formula, space group, system, theory, mean atomic volume [Å^3/atom]
Ir₃Te₅Se, "Cm, #8", +1.6% isotropic strain within the (010) plane, PET-MAD-S 1.6 (machine-learned potential), 24.1